GdCu2O4 (I4_1/a, No. 88) / DFT (r2SCAN) / conduction-band effective mass parallel to the ab plane 1.3 m₀ / electron effective mass along the c axis 0.89 m₀
Ca2Al3O6F (P-1, No. 2) / DFT (r2SCAN) / me* (3° from [01−1]) 0.46 m₀ / me* (17° from [011]) 0.47 m₀ / effective electron mass at 8° to the a direction 0.49 m₀
Fe2P2O7 (P-1, No. 2) / r2SCAN+U / electron mass in a direction 38° away from the perpendicular to the b–c plane 11 m₀ / effective electron mass at 37° to the c direction 27 m₀
BaMg2Bi2 (Fddd, No. 70) / r2SCAN+rVV10 / electron effective mass along a 0.15 m₀ / me*[010] 0.40 m₀ / electron effective mass along the c axis 0.96 m₀
Sr3CoRu2O9 (P-3m1, No. 164) / r2SCAN+U / conduction-band effective mass parallel to the ab plane 3.0 m₀
CaAg(CO3)2 (C2/c, No. 15) / DFT (r2SCAN) / electron effective mass at 13° from c* 5.5 m₀ / effective electron mass at 13° to the a direction 17 m₀ / me*[010] 46 m₀
BaPdSc2Se4 (Cmcm, No. 63) / DFT (r2SCAN) / electron effective mass along a 0.52 m₀ / me*[010] 2.2 m₀ / electron effective mass along the c axis 2.9 m₀
C4H8Li2O8 (P-1) / r2SCAN+rVV10 / me* (2° from [10−1]) 3.0 m₀ / me* (20° from [101]) 4.8 m₀ / me* at 4° from the (010) plane normal 32 m₀